Calculated properties

Task: estimate the hybrid DFT (HSE06) result for SnHgAg2Se2S2 (space group No. 5).
Answer: computed least direct gap 0.70 eV, density 5.92 g/cm³ and energy above competing phases 6 meV/atom